At the PET-MAD-S 1.6 (machine-learned potential) level, Sr5N2Se2 (C2/m) shows a shear modulus (Hill average) of 24.90 GPa, a Young's modulus (Hill average) of 63.43 GPa, a highest zone-centre vibration of the computed cell of 363.9 cm⁻¹, a Poisson's ratio (Hill average) of 0.273, a longitudinal speed of sound in a polycrystal of 4.284 km/s and a transverse speed of sound in a polycrystal of 2.393 km/s.

According to PET-OMat-S (machine-learned potential), orthorhombic Hf2TiSiGe (Pmc2_1) has a shear modulus (Hill average) of 80.98 GPa, a Young's modulus (Hill average) of 203.5 GPa, a highest zone-centre vibration of the computed cell of 381.8 cm⁻¹, an energy of mixing from Hf2TiSi2 and Hf2TiGe2 in the P4/mbm structure of 0.897 meV/atom, a Poisson's ratio (Hill average) of 0.257 and a longitudinal speed of sound in a polycrystal of 5.104 km/s.